DFT results

[r2SCAN-D4//ωB97X-D3(BJ)] gaseous Cr(CO)5, name: pentacarbonylchromium: IP_vert = 8.49 eV
[harmonic transition-state theory on r2SCAN+rVV10//rev-vdW-DF2] decomposition SiCl₂I* → SiCl₂* + I* over MnP-structured RhSi (011), Si termination, axes b < a < c (remark: the same calculation in rev-vdW-DF2 missed its lab check on barriers): log10(kf/s⁻¹) at 200 °C = 12.0, log10(kf/s⁻¹) at 300 °C = 12.1, log10(kf/s⁻¹) at 400 °C = 12.1, log10(k_rev/s⁻¹) at 300 °C, per site at unit coverages = 6.8
[RPBE ΔSCF on r2SCAN+rVV10 geometries] clean Ir(111) surface, N atom (in C4H10NSi; bonded to 2 C and Si) of reacted SiH3(NEt2) (split into C4H10NSi (on Ir) and 3 × H (on Ir)), adsorbed at an areal density of 0.98/nm² (remark: not checked against measurements; other products may be lower): core-level N 1s binding-energy shift (relative to N bonded to 2 C and Si in gaseous SiH3(NEt2), after adding the adsorbate-free surface's work function) = -0.35 eV
[PBE0-D3(BJ) on r2SCAN+rVV10 geometries] amorphous SiO2 of low density, reaction Si-O + H2O → Si-OH + H-O of one molecule with one Si-O bond, at one 1.63 Å bond picked for a low transition state and for a low product, with the attacked Si bonded to 4 O, and the leaving O to 2 Si at an angle of 160° to the bond (remark: barely checked against measurements; the glass is a bond-switching model; probably about 0.2 eV too low, to judge by coupled cluster on molecules): ETS (vs. free gas + empty glass) = 0.57 eV, energy barrier relative to the most stable pre-reaction complex at the bond = 1.04 eV
[LAK + Boltzmann transport with a constant mean free path] Mo3B2 [P4/mbm], r2SCAN structure (remark: the same calculation in r2SCAN missed its lab check): ordinary RH (B ∥ a, B → 0, 295 K) = -1.16 ×10⁻¹⁰ m³/C, 295 K low-field ordinary Hall coefficient (B along c, electrons negative, holes positive) = -0.947 ×10⁻¹⁰ m³/C, orientationally averaged weak-field ordinary Hall coefficient at 295 K = -1.09 ×10⁻¹⁰ m³/C
[PBEsol on r2SCAN+rVV10 geometries] Be-doped rock-salt MgO (1 Be replacing Mg in 16 formula units), (111) film at -1% biaxial strain, space group Cm, pseudocubic axes a ≤ b ≤ c (remark: not checked against measurements): average magnesium Born charge along a = 1.96 e, mean magnesium dynamical effective charge along the b axis = 1.96 e, mean cc component of the Born effective charge tensor of Mg = 1.96 e, average beryllium Born charge along a = 2.05 e, mean beryllium dynamical effective charge along the b axis = 2.05 e, mean cc component of the Born effective charge tensor of Be = 2.04 e
[r2SCAN on r2SCAN+rVV10 geometries] bare NiSi(010), in the setting Pnma, whose b is the shortest axis, surface Si atom (bonded to 4 Ni and Si, and to C of the adsorbate; 0.2 Å above the adsorbate-free surface's top heavy atom) beside intact adsorbed acetone, coverage 0.89 per nm² (remark: the thin slab distorts; the surface is metastable, as it has a lower form): ground-state partial charge on Si from Bader analysis = 0.80 e, Si Bader charge (core-hole state, incl. hole charge) = -0.17 e
[TASK] H_i near the SiO₂/Si₀.₇₅Ge₀.₂₅(001) interface, Si₀.₇₅Ge₀.₂₅ coherently strained to Si, d = 2.0 Å from interface 2 into a-SiO₂, bonding: 1 O (q = +1), 1 H (q = -1) (remark: one site in one model; the defect moves or rebonds away from this site; its depth differs with its charge; the same calculation in HSE06 missed its lab check): ε(+1/-1) − E_VBM, Si₀.₇₅Ge₀.₂₅ = 0.20 eV
[optB88-vdW on rev-vdW-DF2 geometries] bare (-111)-oriented monoclinic HfO₂ surface, ordered monolayer of the amine C10H6F17N (R-NH2 → RNH2*, R = 1H,1H,2H,2H-perfluorodecyl), molecular coverage 3.44 nm⁻², 3 per periodic cell (remark: this kind of calculation missed its lab check; such changes were mostly too negative): Φ_coated − Φ_uncoated (step in E_vac at zero band bending) = -1.28 eV
[ωB97M-V//r2SCAN+rVV10] WF₆/GaN(10-10), clean surface, molecularly adsorbed at 1.01 per nm² (remark: not checked against measurements; partly dissociated, with a bond stretched by over 18%): E_ads (negative for stable adsorption) = -2.65 eV
[r2SCAN+rVV10//rev-vdW-DF2] the reaction Si(CH3)(N(C(CH3)(NCH3))(CH3))* → Me-amd* + SiCH3* on Ni(111), Me-amd: N,N'-dimethylacetamidinate (remark: not checked against measurements): surface reaction energy ΔE, each adsorbate in its own cell = -0.17 eV
[r2SCAN] amorphous form of Ta₃₆Si₁₄N₅₀, non-spin-polarized, neighbour cutoff = sum of covalent radii + 0.45 Å (remark: a learned potential made the glass): mean number of Si neighbours of N = 0.67, mean number of Ta neighbours of N = 3.42, mean number of N neighbours of Si = 2.35, mean number of like neighbours per Si atom = 0.38, mean number of Ta neighbours of Si = 4.31, mean number of N neighbours of Ta = 4.79
[LC-ωPBE-D3(BJ)/SMD//B3LYP-D4 with no outer waters] aqueous conversion of [MoO(NH3)(OH)3(H2O)] (distorted octahedral, doublet) to [MoO(NH3)(OH)3] (trigonal bipyramidal, doublet), equation balanced using liquid H2O (remark: not checked against measurements): standard free energy change ΔG° at 25 °C = -7.7 kJ/mol
[r2SCAN] In-doped Ge (Fd-3m, 6.8×10²⁰ cm⁻³, 1.56 at.% substitutional In), periodic array of neutral dopants, at the undoped r2SCAN lattice, conduction band edge taken at L (remark: not checked against measurements): spin-orbit correction to the Fermi level's depth below the valence band maximum of the undoped host with rigid bands at the same hole density = 0.091 eV
[PBEsol] polar orthorhombic ZrO₂ (space group 29) with cation-site Sc at 6.25% and compensating O vacancies on 1.56% of the O sublattice, (111) film, +2% epitaxial strain, one Zr₃₀Sc₂O₆₃ SQS supercell (remark: not checked against measurements): one third of the trace of the static dielectric tensor at fixed strain = 30.2, static relative permittivity εr along the film normal at constant strain = 28.9, tr(ε∞)/3 = 5.44, static dielectric constant for E ∥ a (long axis), clamped cell = 23.6, static dielectric constant along b at fixed strain = 31.8, clamped static relative permittivity along the polar axis c = 35.1
[ωB97M-V//ωB97X-D3(BJ)] gaseous SiH(NMe2)2, name: bis(dimethylamido)hydridosilicon (remark: not checked against measurements): IP_vert = 6.61 eV, AIE = 5.32 eV, E(neutral) − E(anion) with both at the neutral equilibrium geometry = 0.29 eV, adiabatic electron affinity = 1.12 eV, vertical detachment energy of the anion = 2.01 eV
[rev-vdW-DF2//r2SCAN+rVV10] otherwise H-covered Si(110), reaction Ge2H6(g) → GeH3* + GeH3* (dissociative adsorption) at two bonded surface atoms (bare Si and bare Si), 1.25 nm² cell (remark: r2SCAN+rVV10 missed its lab check on barriers): Ea from the adsorbed state = 0.39 eV, apparent barrier referenced to separated reactants = -0.12 eV, energetic span δE, max(Ej − Ei) with state j after state i = 0.39 eV
[scalar-relativistic r2SCAN] isolated neutral Tc–Sn atom pair, spin treatment: unrestricted, state: lowest found: N↑ − N↓ at 0.35 Å separation = 3, N↑ − N↓ at 0.4 Å separation = 1, N↑ − N↓ at 0.5 Å separation = 7, N↑ − N↓ at 0.6 Å separation = 1, N↑ − N↓ at 0.7 Å separation = 1, N↑ − N↓ at 0.8 Å separation = 1
[PBE0-D3(BJ)/SMD//B3LYP-D4 with no outer waters] aqueous conversion of [Hg(C2H5NO2)(OH)]⁺ (distorted T-shaped, singlet, ligand bound by 1 amine N and 1 carboxyl O, protonated at carboxyl O) to [Hg(C2H5NO2)(OH)]⁺ (linear, singlet, ligand bound by 1 carboxyl O, protonated at amine N), ligand, in any protonation state: glycinate (remark: not checked against measurements): standard free energy change ΔG° at 25 °C = 1.5 kJ/mol
[optB88-vdW//r2SCAN+rVV10] bare TiN(100) slab, reaction Si2Cl6 → Si(SiCl3)Cl2* + Cl*, 1.16 nm² supercell (remark: not checked against measurements; the product is barely a minimum): adsorbed-product state energy with respect to the isolated reactants = -2.84 eV
[HSE06 on r2SCAN geometries] low-density amorphous InGaZnO₄ (5.53 g/cm³), O atom (bonded to 1 In, 1 Ga and 1 Zn; 3.84 Å from the defect) at interstitial H (charge -1; as H on metal; nearest metals Zn at 1.7 Å, In at 1.9 Å, Zn at 3.0 Å, Ga at 3.3 Å and Ga at 3.5 Å) (remark: such values missed their lab check; a learned potential made the glass; usually not the lowest form at this charge): C_Q (e²qQ/h) of ¹⁷O = 4.94 MHz
[one-shot HSE06 on r2SCAN+rVV10 orbitals and geometries] freestanding (111)-oriented Hf₀.₅Zr₀.₅O₂ thin film 5 cation layers thick, cut from the ferroelectric orthorhombic Pca2_1 phase, polar c axis, alternating Hf/Zr planes, 4 × (O → 2 F) per 45 Å² surface cell on each side (remark: this method missed its lab check; the k-mesh can miss a band edge): ionisation energy from the bulk band edge (polarisation's positive face) = 9.41 eV, bulk-based ionization potential (IP) of the negative polar face = 10.10 eV
[PBEsol ΔSCF on r2SCAN+rVV10 geometries] clean (-111)-oriented monoclinic ZrO₂ surface, C atom (bonded to 2 H, N and C, and to Zr of the surface) of intact adsorbed Hf(NEtMe)4, adsorbed at an areal density of 0.75/nm² (remark: not checked against measurements): C 1s binding energy shift relative to C bonded to 2 H, N and C in gas-phase Hf(NEtMe)4 = -0.16 eV
[LAK on r2SCAN geometries] amorphous phase of In-Ga-Zn-O with 3:1:1 cation stoichiometry, O atom (bonded to 3 In at 2.09 to 2.21 Å), quenched structure 4, no defects (remark: such values missed their lab check; a learned potential made the glass; the sign means little, as η is near 1): C_Q (e²qQ/h) of ¹⁷O = 1.52 MHz